DFT results

- Sc<sub>3</sub>Hf<sub>2</sub>ZrRu<sub>3</sub>Ir<sub>3</sub> (space group Imm2), -1.5% biaxial strain in the (010) plane: DFT-PBEsol density of states within about 0.4 eV of the Fermi level 0.320 states/eV per atom, energy relative to the unstrained cell 8.027 meV/atom, mean in-plane stress, positive in tension -5.382 GPa
- Ni<sub>11</sub>Si<sub>5</sub> (space group Pm-3m): DFT-PBEsol density of states within about 0.4 eV of the Fermi level 0.589 states/eV per atom, elastic constant C11 223.8 GPa, elastic constant C12 228.6 GPa, elastic constant C44 126.6 GPa